First-principles data

| crystal | method | remark | work of separation from the relaxed surface energies of the pristine crystal [J/m²] |
|---|---|---|---|
| the (10-16)[1-210] symmetric tilt grain boundary in hcp Zr | DFT (r2SCAN) | not checked against measurements; r2SCAN puts another bulk phase lower | 2.95 |